## Pb4MgSnTe6 (P-3m1, #164), same cell size and shape as Pb4CdSnTe6
MACE-MPA-0 (machine-learned potential) results
bulk modulus: 38 GPa

## rhombohedral GeSe (R3m)
HSE06@PBE results
remark: doubtful: the step to a band edge, which was taken from another method's bands, may not hold here
computed band gap: 0.24 eV
measured: GeSe (orthorhombic distorted rocksalt, Pnma): band gap 1.1 eV

## PbCaSb4O12 (P-31m, #162), ε_[1-100] = -1%, uniaxial
GGA-PBEsol results
volume: 13.9 Å³/atom

## CaPdF6 (R-3, #148)
HSE06@PBE results
computed band gap: 4.51 eV

## Pb2ZrNbO6 (R3m, #160)
GGA-PBEsol results
formation energy: -2.31 eV/atom

## GaAlO3 (Cm, #8), +2.25% (001) biaxial strain
GGA-PBEsol results
longest distance from Al to its first shell of neighbours: 2.037 Å
strain normal to the (001) plane: -1.212 %

## ScAlN2 (C2/m), +1.6% biaxial strain in the (010) plane, other dimensions held
DFT-LDA results
energy relative to the unstrained cell: 8.962 meV/atom
mean in-plane stress, positive in tension: 8.972 GPa

## Al2PAs (P3m1, #156), +3.6% (0001) biaxial strain
PET-MAD-S 1.6 (machine-learned potential) results
volume: 23.0 Å³/atom